Computed values

Calculations on the Nb1 O4 V1 (100) surface [Imm2] (film thickness 4.0 Å) with MACE-MPA-0 (machine-learned potential) yield a surface energy γ of 0.5 J/m2.

Calculations on the As1 Br2 K1 Sn2 (11-20) surface [P-6m2] (film thickness 6.3 Å) with HSE06 yield a CBM depth below vacuum of 4.1 eV.

Calculations on the neutral point defect V_Al in Al1 Bi1 Ni6 [P4/mmm] (simulation box of 32 atoms) with GGA-PBEsol yield an average displacement of first-nearest-neighbor atoms away from the defect site of -0.048 angstrom and a largest displacement of a host atom of 0.097 angstrom.

With GGA-PBEsol, we obtain for the C14 Mg2Y (10-10) surface (film thickness 10.4 Å) a surface energy γ of 1.0 J/m2.